Computed values

Formula; Space group; Case; Method; Remark; Result
CoCuAl(110); F4̄3m; 9.7 Å thick film; PBE; -; "DOS within ~0.2 eV of EF 0.828 states/eV per atom; spin polarisation near the Fermi level -44.48 %; highest spin magnetic moment among all atomic sites 1.134 Bohr magnetons"
Fe₂GaN₃(010); Imm2; 4.7 Å thick film; PBE; doubtful; DOS within ~0.2 eV of EF 0.501 states/eV per atom
Ir₂Cu(101); I4/mcm; 8.8 Å thick film; PW91; -; DOS within ~0.2 eV of EF 1.096 states/eV per atom
LiFeP(100); P4/nmm; 5.5 Å thick film; WC; doubtful; DOS within ~0.2 eV of EF 0.907 states/eV per atom
Nb₃CN₂(112̄0); P6̄m2; 6.0 Å thick film; r2SCAN+D3(BJ); -; DOS within ~0.2 eV of EF 0.564 states/eV per atom
NaCl-type scandium monocarbide; -; -; WC; -; "DOS within ~0.2 eV of EF 0.710 states/eV per atom; ⟨vF⟩ 5.655 10⁵ m/s"
AgCuAl₂(110); P4mm; 7.9 Å thick film; SCAN; -; DOS within ~0.2 eV of EF 0.368 states/eV per atom
rock-salt ZrN; Fm-3m; (001) surface, 9.1 Å film; PBE; -; DOS within ~0.2 eV of EF 0.422 states/eV per atom
AlCu; P6̄m2; -; r2SCAN+D4; -; "DOS within ~0.2 eV of EF 0.220 states/eV per atom; ⟨vF⟩ 8.499 10⁵ m/s"
TaW; Cmmm; -; PW91; -; "DOS within ~0.2 eV of EF 0.750 states/eV per atom; ⟨vF⟩ 6.388 10⁵ m/s"
Hf₂VC₃(100); C2/m; 20.3 Å thick film; PBE; -; DOS within ~0.2 eV of EF 0.350 states/eV per atom
Ag₂CuAl(112̄0); P3m1; 5.7 Å thick film; PBEsol; doubtful; DOS within ~0.2 eV of EF 0.398 states/eV per atom
CaGeSi; R3m; -; PBE; -; "DOS within ~0.2 eV of EF 0.192 states/eV per atom; ⟨vF⟩ 4.277 10⁵ m/s; G_VRH 42.52 GPa; modulus of elasticity (Hill average) 101.7 GPa; c11 115.4 GPa; c12 29.50 GPa"
alpha-zirconium(0001); -; 15.5 Å thick film; r2SCAN; -; DOS within ~0.2 eV of EF 1.181 states/eV per atom
WMoReS₆; Cm; two-dimensional structure, 1L; rev-vdW-DF2; -; DOS within ~0.2 eV of EF 0.532 states/eV per atom
1T-tantalum disulphide; P3̄m1; -; r2SCAN; -; "DOS within ~0.2 eV of EF 0.510 states/eV per atom; ⟨vF⟩ 5.256 10⁵ m/s"
TiMoSi₂(010); P2₁/m; 9.9 Å thick film; PBEsol; -; DOS within ~0.2 eV of EF 0.670 states/eV per atom
HfTiN₂; P4/mmm; -; RPBE; -; "DOS within ~0.2 eV of EF 0.401 states/eV per atom; ⟨vF⟩ 7.476 10⁵ m/s"
LaMn₂Ge₂(101); I4/mmm; 3.8 Å thick film; PBEsol; -; "DOS within ~0.2 eV of EF 0.920 states/eV per atom; spin polarisation near the Fermi level -26.26 %; highest spin magnetic moment among all atomic sites 3.403 Bohr magnetons"
TiIrO4; Cmmm; (100) surface, 12.8 Å film; PBEsol+U; -; DOS within ~0.2 eV of EF 0.476 states/eV per atom
CaF2-type nickel disilicide(110); -; 5.8 Å thick film; PBE; doubtful; DOS within ~0.2 eV of EF 0.494 states/eV per atom
InLiO(110); P4/mmm; 10.4 Å thick film; PBE; -; DOS within ~0.2 eV of EF 0.181 states/eV per atom
C54 titanium digermanide; Fddd; -; PBEsol; -; DOS within ~0.2 eV of EF 0.360 states/eV per atom
CuSnO2; P4mm; -; PBE+D3(BJ); -; "DOS within ~0.2 eV of EF 0.436 states/eV per atom; ⟨vF⟩ 3.379 10⁵ m/s"